DFT results

When the (111) surface of ThTl3 (space group Pm-3m) (8.2 Å film) is calculated with DFT (r2SCAN), the surface energy σ is 0.76 J/m^2. When pyrite-type zinc diselenide(110) surface (space group No. 205) (8.8 Å thick film) is calculated with PBE+D3(BJ) (remark: doubtful: it includes the strain energy of another functional's geometry), the surface energy σ is 0.59 J/m^2.